{"formula": "Si(100)-(2×1) with two H per dimer, one on each dimer atom", "case": "reaction Si-H* + MoO2Cl2 → Si-Cl* + MoHO2Cl, 1.18 nm² cell, gas at 10 Pa", "xc": "transition-state theory on HSE06-D3(BJ)//r2SCAN+rVV10", "remark": "r2SCAN+rVV10 missed its lab check on sticking probabilities; a lower, reacted state exists", "log10 of the net rate per site in s⁻¹ at 150 °C, ignoring competing reactions": -4.9, "log10 of the net rate per site in s⁻¹ at 250 °C, ignoring competing reactions": -4.0, "log10 of the net rate per site in s⁻¹ at 350 °C, ignoring competing reactions": -3.5, "log10 of the net rate per site in s⁻¹ at 450 °C, ignoring competing reactions": -3.0}
{"formula": "non-crystalline HfO2 with an areal fluorine density of 6.7 atoms nm⁻²", "case": "reaction Ru(tmm)(CO)3 → Ru(tmm)(CO)2* + CO (Ru(tmm)(CO)3 = tricarbonyl(trimethylenemethane)ruthenium) at a full inhibitor layer of aniline (bound by aniline → aniline*; 3.3 per nm²), less one molecule per cell,, 1.19 nm² cell", "xc": "HSE06-D3(BJ)//r2SCAN+rVV10", "remark": "not checked against measurements; one patch of a glass that a learned potential made; the slab has a lower form", "ΔETS (vs. separated reactants) [eV]": 1.16, "activation barrier relative to the adsorbed state [eV]": 1.95, "change in transition-state energy on inhibition, inhibited minus uninhibited, most favourable site on each surface [eV]": 0.38, "reaction energy from the separated reactants to the adsorbed products [eV]": 0.77, "E(separated products) − E(separated reactants) [eV]": 1.11}
{"formula": "TiN (100), bare", "case": "reaction Mo(CO)6 → Mo(CO)5* + CO* at a full inhibitor layer of CF3COOH (bound by CF3COOH → C2O2F3* + ½ H2; 5.6 per nm²), less one molecule per cell,, 1.78 nm² cell", "xc": "r2SCAN+rVV10", "remark": "not checked against measurements; from a constrained structure, not a true saddle", "ΔETS (vs. separated reactants) [eV]": 0.07, "activation barrier relative to the adsorbed state [eV]": 0.82, "change in transition-state energy on inhibition, inhibited minus uninhibited, most favourable site on each surface [eV]": 1.15}
{"formula": "amorphous Al2O3 with 7.2×10¹⁴ OH/cm²", "case": "MoCl5 adsorbed on a full inhibitor layer of trimethoxy(phenyl)silane (bound by SiPh(OMe)3 + H* → SiC8H11O2* + CH4O; 1.8 per nm²), 1.11 nm² cell", "xc": "r2SCAN+rVV10", "remark": "not checked against measurements; one patch of a glass that a learned potential made; the slab has a lower form", "molecular adsorption energy (negative if bound) [eV]": -1.01}
{"formula": "Mo(110), with half a layer of O in threefold hollows (2×1)", "case": "reaction Ru(tmm)(CO)3 → RuC6H6O2* + CO* (Ru(tmm)(CO)3 = tricarbonyl(trimethylenemethane)ruthenium) at a full inhibitor layer of butanethiol (bound by BuSH → C4H9S* + ½ H2; 5.0 per nm²), less one molecule per cell,, 1.82 nm² cell", "xc": "r2SCAN+rVV10", "remark": "an unconfirmed saddle; the reference layer relaxed to a lower form", "Bader partial charge on the reacting Ru atom in the transition-state structure [e]": 0.91, "Bader partial charge on the reacting C atom in the transition-state structure [e]": 0.74}
{"formula": "methylated amorphous SiO2 (a model of SiOCH), with 2.8 Si-CH3 and 1.4 OH per nm²", "case": "reaction O-[C3H9Si]* + AlHMe2 → O-AlHMe* + [C3H9Si]Me (AlHMe2 = hydridodimethylaluminium) at a full inhibitor layer of (dimethylamino)trimethylsilane (bound by SiMe3(NMe2) + H* → SiC3H9* + C2H7N; 0.7 per nm²), 1.45 nm² cell", "xc": "r2SCAN+rVV10", "remark": "one patch of a glass that a learned potential made; the slab may have a lower form", "Bader partial charge on the reacting O atom in the transition-state structure [e]": -1.73, "Bader partial charge on the reacting Si atom in the transition-state structure [e]": 2.89, "Bader partial charge on the reacting Al atom in the transition-state structure [e]": 2.42, "Bader partial charge on the reacting C atom in the transition-state structure [e]": -0.74}
{"formula": "a-Si3N4 with an areal density of 4.3 per nm² for NH2 and 4.3 per nm² for NH", "case": "reaction N-H* + Mn(EtCp)2 → N-Mn(EtCp)* + EtCpH (Mn(EtCp)2 = bis(ethylcyclopentadienyl)manganese), 1.16 nm² cell", "xc": "ωB97M-V//r2SCAN+rVV10", "remark": "not checked against measurements; its edge-sharing tetrahedra may be unusually reactive; one patch of a glass that a learned potential made; the gas's spin state is unsure; the slab has a lower form", "reaction energy from the separated reactants to the adsorbed products [eV]": -1.28, "E(separated products) − E(separated reactants) [eV]": -0.41}
{"formula": "bare ruthenium(0001)", "case": "reaction HfCl4 → HfCl3* + Cl* at a full inhibitor layer of 1-octanethiol (bound by OctSH → C8H17S* + ½ H2; 5.7 per nm²), less one molecule per cell,, 1.57 nm² cell", "xc": "r2SCAN+rVV10", "remark": "not checked against measurements; the reference layer relaxed to a lower form", "reaction energy from the separated reactants to the adsorbed products [eV]": -1.34}
{"formula": "bare W(110)", "case": "reaction HfI4 → HfI3* + I* at a full inhibitor layer of aniline (bound by aniline → C6H6N* + ½ H2; 2.7 per nm²), less one molecule per cell,, 1.48 nm² cell", "xc": "rev-vdW-DF2//r2SCAN+rVV10", "remark": "not checked against measurements", "ΔETS (vs. separated reactants) [eV]": -1.70, "activation barrier relative to the adsorbed state [eV]": 0.65, "change in transition-state energy on inhibition, inhibited minus uninhibited, most favourable site on each surface [eV]": 3.00}
{"formula": "amorphous RuO2 film on Ru(0001) bearing 3.8 OH/nm² (model of the native oxide on Ru)", "case": "reaction C2H3O2* + H2O → AcOH + OH* at a full inhibitor layer of acetic acid (bound by AcOH + OH* → C2H3O2* + H2O; 3.8 per nm²), 1.57 nm² cell", "xc": "r2SCAN+rVV10", "remark": "this method missed its lab check on layers' densities and losses; one patch of a glass that a learned potential made", "annealed-surface reaction energy, separated reactants to separated products [eV]": 0.77}
{"formula": "bare copper(100)", "case": "reaction [C4H9S]* + HfCl4 → Cl* + [C4H9S]HfCl3 at a full inhibitor layer of butanethiol (bound by BuSH → C4H9S* + ½ H2; 5.9 per nm²), less one molecule per cell,, 1.01 nm² cell, gas at 10 Pa", "xc": "transition-state theory on optB88-vdW//r2SCAN+rVV10", "remark": "not checked against measurements; from a constrained structure, not a true saddle; the reference layer relaxed to a lower form; the top may be a constrained point on the way into the layer; with estimated vibrations", "log10 of the net rate per site in s⁻¹ at 150 °C, ignoring competing reactions": -3.7, "log10 of the net rate per site in s⁻¹ at 250 °C, ignoring competing reactions": -2.9, "log10 of the net rate per site in s⁻¹ at 350 °C, ignoring competing reactions": -2.3}
{"formula": "bare Pt(111)", "case": "reaction [C4H9S]* + MoCl5 → Cl* + [C4H9S]MoCl4 at a full inhibitor layer of butanethiol (bound by BuSH → C4H9S* + ½ H2; 5.4 per nm²), 1.67 nm² cell, gas at 10 Pa", "xc": "transition-state theory on rev-vdW-DF2//r2SCAN+rVV10", "remark": "not checked against measurements; a lower path may exist; each molecule is taken to wait as the bound ion; from a constrained structure, not a true saddle; the adsorbed precursor is ionized, so this holds only at about one per cell; the top may be a constrained point on the way into the layer; with estimated vibrations", "Arrhenius parameter Ea for the rate constant from the adsorbed state at 400 °C [eV]": 2.35, "log10 of the rate constant from the adsorbed state in s⁻¹ at 400 °C": -5.7}